First-principles data

Task: estimate the transition-state theory on r2SCAN+rVV10 result for HfCl4 adsorbed on a full inhibitor layer of diethyl sulfide (bound by Et2S → C2H5S* + C2H5*; 2.5 per nm²), less one molecule per cell, on bare ruthenium(0001) (1.57 nm² of surface per supercell) (remark: not checked against measurements; with estimated vibrations).
Answer: Arrhenius activation energy of molecular desorption (250 °C) 2.85 eV, log10 of the prefactor of molecular desorption in s⁻¹ (250 °C) 17.6, log10 of the rate constant of molecular desorption in s⁻¹ (150 °C) -16.4, log10 of the rate constant of molecular desorption in s⁻¹ (250 °C) -9.9 and log10 of the rate constant of molecular desorption in s⁻¹ (350 °C) -5.5